DFT results

| Formula | Space group | Case | Functional | Remark | Maximum zone-center phonon frequency (no LO-TO splitting) [cm^-1] |
|---|---|---|---|---|---|
| GeMgO8P2 | C2/m | under uniaxial strain of +1% in the [001] direction | PBEsol | without LO-TO splitting | 1219 |
| Cu3Mg2Zn | R-3m | - | PBEsol | without LO-TO splitting | 308 |
| HfNb2O8Sr | P-3m1 | - | r2SCAN+D3(BJ) | without LO-TO splitting | 961 |
| Cu2NiSn2 | P-6m2 | - | r²SCAN | without LO-TO splitting | 243 |
| ClFILa | R3m | biaxial ε∥ = -0.75%, (0001) plane | r2SCAN+D3(BJ) | without LO-TO splitting | 317 |
| As2OS2 | Cmc21 | - | rVV10 | without LO-TO splitting | 715 |
| ZrTiNi | P4/nmm | on the lattice of ZrTiPd | r²SCAN | without LO-TO splitting | 259 |
| AlNb2Sc | P4/mmm | - | r²SCAN | without LO-TO splitting | 344 |
| Ga4TeS3 | P3m1 | -2.25% biaxial strain in the (0001) plane | PET-MAD-S 1.6+D3(BJ) (machine-learned potential) | without LO-TO splitting | 359 |
| AgIn3La | I4mm | - | MACE-MPA-0 (machine-learned potential) | without LO-TO splitting | 183 |
| BiHf2KO6 | P4mm | - | SOGGA11 | without LO-TO splitting | 749 |
| GeIrSr2 | Amm2 | - | PET-OMAD-S (machine-learned potential) | without LO-TO splitting | 242 |
| Mg3S4Sn | P4/mmm | - | HSE06 | without LO-TO splitting | 318 |
| CdCuS3Sc | Cm | - | HSE06 | without LO-TO splitting | 376 |
| PPdY | P63/mmc | biaxial ε∥ = +1%, (0001) plane | PET-OMat-S (machine-learned potential) | without LO-TO splitting | 288 |
| chalcopyrite CdSnAs2 | I-42d | -1% biaxial strain in the (100) plane | PBEsol | without LO-TO splitting | 225 |
| PtS4Se2Sn2 | C2/m | biaxial ε∥ = -0.5%, (100) plane | PET-OMat-S+D3(BJ) (machine-learned potential) | without LO-TO splitting | 328 |
| Au2BaSn2 | P21/m | - | PBEsol | without LO-TO splitting | 155 |
| Al4As2GaSb3 | I-4m2 | - | r²SCAN | without LO-TO splitting | 360 |
| Cl5Fr2OW | I4mm | pressurized to 8 GPa | PBEsol | without LO-TO splitting | 934 |
| Ba2BiLaO6 | R-3 | - | MACE-MPA-0 (machine-learned potential) | without LO-TO splitting | 629 |
| AsClSe | C2/m | pressurized to 3 GPa | LDA | without LO-TO splitting | 296 |
| La2Pd3 | Immm | - | r²SCAN | without LO-TO splitting | 188 |
| Ga6HfMg | P4/mmm | - | MACE-MPA-0 (machine-learned potential) | without LO-TO splitting | 227 |
| Al2BGaP4 | R3m | biaxial ε∥ = -2.4%, (0001) plane | PBEsol | without LO-TO splitting | 718 |
| Cr2GaInO8 | Imm2 | lattice fixed to that of Mo2InGaO8 | r²SCAN | without LO-TO splitting | 684 |
| Al4CO4 | I-4 | - | r²SCAN | without LO-TO splitting | 845 |
| CaH4NaRb | I4mm | - | BLYP | without LO-TO splitting | 1164 |
| In2Pt | Fm-3m | - | LDA | without LO-TO splitting | 150 |
| VMoSiGe | Pmm2 | - | PET-OMAD-S (machine-learned potential) | without LO-TO splitting | 425 |
| BaGe2 | P-3m1 | - | r²SCAN | without LO-TO splitting | 212 |
| Ti3NbN4 | Pmm2 | - | SevenNet-0 (machine-learned potential) | without LO-TO splitting | 629 |